Computed values

Experimentally, unstrained KHF2 (tetragonal, I4/mcm) has a = 5.67, c = 6.81 Å and a density of 2.37 g/cm³ (298 K). DFT-PBEsol predicts that tetragonal potassium hydrogen fluoride (+1.5% [110] uniaxial strain) has a lattice parameter along the a axis of 5.656 Å, a c-axis length of 6.719 Å, a crystallographic density Dx of 2.414 g/cm³, an average distance from each atom to its closest neighbor of 1.546 Å, a shortest H–neighbor distance in the first coordination shell of 1.147 Å and a longest H bond length in the first coordination shell of 1.149 Å.

PBE+U gives Na₅O₅V (#15) a V/N of 14 Å³/atom.

DFT-PBE predicts that CHfNTi (#156) has a basal-plane ρλ of 19.52 10⁻¹⁶ Ω m² and a c-axis resistivity–mean free path product of 7.577 10⁻¹⁶ Ω m².

MACE-MPA-0 (machine-learned potential) gives HfMgO₇Si₂ (#5) a V/N of 12 Å³/atom.